{"formula": "diamond (carbon)", "case": "nearest-neighbor Ge_C–V_C pair, charge +1, spin 1/2, about C2h symmetry, nucleus: Ge with 6 C at 2.02 to 2.04 Å, part of the defect, 2.02 Å from the atom with the most spin", "xc": "HSE06", "remark": "the isotropic part lacks core polarization", "isotropic ⁷³Ge hyperfine constant [MHz]": 61.8, "⁷³Ge anisotropic hf coupling A_aniso (A∥ = A_iso + 2A_aniso) [MHz]": -1.06}
{"formula": "germanium", "case": "nearest-neighbor Sn_Ge–H_i pair, at the measured lattice, charge 0, spin 1/2, about C3v symmetry, nucleus: Ge with 4 Ge at 2.45 to 2.46 Å, 9.14 Å from the atom with the most spin, mean of 3 alike", "xc": "r²SCAN on HSE06 geometries", "remark": "this charge is never the stable one; sensitive to the k-mesh; the isotropic part lacks core polarization", "isotropic ⁷³Ge hyperfine constant [MHz]": -3.40, "⁷³Ge anisotropic hf coupling A_aniso (A∥ = A_iso + 2A_aniso) [MHz]": -0.44}
{"formula": "zinc-blende SiGe", "sg": "F-43m", "case": "Au on Si's site, an ordered alloy, charge +1, spin 1, about C1 symmetry, nucleus: Ge with 3 Si at 2.38 to 2.42 Å and 1 Au at 2.50 Å, 2.5 Å from the atom with the most spin", "xc": "PBEsol on HSE06 geometries", "remark": "the ground state is unsure; the isotropic part lacks core polarization", "isotropic ⁷³Ge hyperfine constant [MHz]": -8.22, "⁷³Ge anisotropic hf coupling A_aniso (A∥ = A_iso + 2A_aniso) [MHz]": -3.40}
{"formula": "baddeleyite (zirconia)", "case": "nearest-neighbor C_O–Ge_Zr pair, charge -1, spin 1/2, on the O site with 4 Zr at a mean 2.21 Å, about C1 symmetry, nucleus: Ge with 3 O at 1.81 to 1.87 Å and 1 C at 1.91 Å, part of the defect, 1.91 Å from the atom with the most spin", "xc": "r²SCAN on HSE06 geometries", "remark": "this charge is never the stable one; the isotropic part lacks core polarization", "isotropic ⁷³Ge hyperfine constant [MHz]": 26.3, "⁷³Ge anisotropic hf coupling A_aniso (A∥ = A_iso + 2A_aniso) [MHz]": -0.72}